Calculated properties

MACE-MPA-0 (machine-learned potential) predicts that a neutral O monovacancy (site 3 of 4) in ordered Ba0.5Sr0.5TiO3 (Pm, No. 6) (30-atom simulation cell, with respect to the elemental phases) has a defect formation energy of 4.99 eV.
r2SCAN gives a neutral W-on-Ru antisite in WRu (P-6m2, No. 187) (36-atom simulation cell, Ru-rich chemical potentials) a defect formation energy of 0.92 eV.
PBE gives a neutral Zr monovacancy in ordered Hf0.6Zr0.4N (R-3m, No. 166) (30-atom simulation cell, with respect to the elemental phases) (remark: doubtful) a defect formation energy of 2.67 eV.
PBE gives a neutral C-on-Ge antisite in Pb3SiGe2C6 (P31m, No. 157) (36-atom simulation cell, with respect to the elemental phases) a defect formation energy of 4.40 eV.
MACE-MPA-0 (machine-learned potential) gives a neutral Pb-on-S antisite in SnPb3SSe2Te (Pmmm, No. 47) (32-atom simulation cell, with respect to the elemental phases) a defect formation energy of 2.36 eV.
LDA predicts that a neutral O monovacancy (next to 1 Ge, 1 Hf and 1 Si) in HfGe2SiO8 (P2, No. 3) (24-atom simulation cell, with respect to the elemental phases) (remark: doubtful: it includes the strain energy of another functional's geometry) has a defect formation energy of 6.07 eV.
r2SCAN gives a neutral B interstitial defect in FeCoNi (Imm2, No. 44) (27-atom simulation cell, with respect to the elemental phases) (remark: doubtful: it includes the strain energy of another functional's geometry) a defect formation energy of 1.82 eV.
PBE predicts that a neutral Si monovacancy in FeB-type HfSi (32-atom simulation cell, Hf-rich chemical potentials) has a defect formation energy of 0.90 eV.
r2SCAN predicts that a neutral C monovacancy in Al2CTe (R3m, No. 160) (28-atom simulation cell, with respect to the elemental phases) (remark: doubtful: it includes the strain energy of another functional's geometry) has a defect formation energy of 1.24 eV.
r2SCAN predicts that a neutral Au vacancy in MgBe4Au3 (R3) (32-atom cell, from the pure elements) (remark: doubtful: it includes the strain energy of another functional's geometry) has a defect formation energy of 1.25 eV.
WC predicts that a neutral Li monovacancy in layered LiTiO2 (28-atom simulation cell, with respect to the elemental phases) (remark: doubtful: it includes the strain energy of another functional's geometry) has a defect formation energy of 1.76 eV.
SevenNet-0 (machine-learned potential) predicts that a neutral Fe interstitial in Zr2Fe (I4/mcm) (24-atom cell, Fe-rich) has a defect formation energy of 0.52 eV.
r2SCAN+D3(BJ) predicts that a neutral Se monovacancy (next to 3 Mo) in NbMoSe4 (P-6m2, No. 187) (24-atom simulation cell, with respect to the elemental phases) has a defect formation energy of 3.51 eV.
r2SCAN predicts that a neutral C interstitial in hexagonal FeGe (P6/mmm) (36-atom cell, Ge-rich) (remark: doubtful: it includes the strain energy of another functional's geometry) has a defect formation energy of 3.69 eV.
r2SCAN+D3(BJ) predicts that a neutral Bi monovacancy in NaBiAsBr (R3m, No. 160) (28-atom simulation cell, with respect to the elemental phases) has a defect formation energy of 3.04 eV.
PBE+D3(BJ) predicts that a neutral S monovacancy (site 1 of 4) in ordered W0.25Mo0.75S2 (Pmm2, No. 25) (24-atom simulation cell, with respect to the elemental phases) has a defect formation energy of 3.38 eV.
PBEsol predicts that a neutral Hf interstitial in HfVN2 (P-6m2) (32-atom cell, from the pure elements) has a defect formation energy of 4.72 eV.
PBEsol predicts that a neutral As-on-Ga antisite in GaAl2P2As (P3m1, No. 156) (24-atom simulation cell, with respect to the elemental phases) (remark: doubtful) has a defect formation energy of 2.05 eV.
PBEsol predicts that a neutral Mg monovacancy in LiMgH3 (R3c, No. 161) (70-atom simulation cell, with respect to the elemental phases) (remark: doubtful: it includes the strain energy of another functional's geometry) has a defect formation energy of 6.05 eV.
PBEsol gives a neutral Zr-on-Hf antisite in ordered Hf0.25Zr0.75 (P-6m2, No. 187) (36-atom simulation cell, Zr-rich chemical potentials) a defect formation energy of 0.00 eV.
rev-vdW-DF2 gives a neutral Hf monovacancy (site 3 of 3) in Hf5ZrN6 (P-6m2, No. 187) (48-atom simulation cell, with respect to the elemental phases) (remark: doubtful: it includes the strain energy of another functional's geometry) a defect formation energy of 4.38 eV.
PBEsol predicts that a neutral Se monovacancy in a sheet of GaSe (32-atom simulation cell, Se-rich chemical potentials) has a defect formation energy of 2.19 eV.
TPSS gives a neutral Sr monovacancy in SrAl4 (I4/mmm, No. 139) (45-atom simulation cell, Al-rich chemical potentials) (remark: doubtful: it includes the strain energy of another functional's geometry) a defect formation energy of 1.92 eV.
MS2 gives a neutral P-on-Ga antisite (site 4 of 5) in InGa5P5Sb (P3m1, No. 156) (36-atom simulation cell, with respect to the elemental phases) (remark: doubtful: it includes the strain energy of another functional's geometry) a defect formation energy of 2.94 eV.